Cl(O) in takedaite (Ca₃(BO₃)₂) was studied in r2SCAN with HSE06 band edges, where its zero-phonon energy for hole capture at a centre of charge -1 equals 4.14 eV, its lattice relaxation energy for hole capture by the -1 charge state equals 1.93 eV, its avg. phonon energy (h⁺ capture at q = -1) equals 94 meV, its lower limit of the Huang-Rhys parameter for hole capture at q = -1 equals 20.5, its ΔEb (classical, nonradiative hole capture, q = -1) equals 0.64 eV and its peak emission energy Eem for hole capture at charge -1 (if radiative) equals 2.21 eV.
a (111)-oriented NaCl-type DySb surface (outermost layer a half layer of Sb, subsurface Dy) was studied in r2SCAN+rVV10, where its surface energy σ equals 1.69 J/m^2.
Within r2SCAN, a (101)-oriented stannite Cu₂ZnGeS₄ surface (outermost layer a half layer of Zn, subsurface S, from the bulk band edges) is found to have a VBM depth below vacuum of 5.02 eV.
Within r2SCAN+rVV10, a self-trapped hole (STH) in AsS (No. 60) (remark: no self-trapped carrier was found) is found to have an E_trap of 0.00 eV.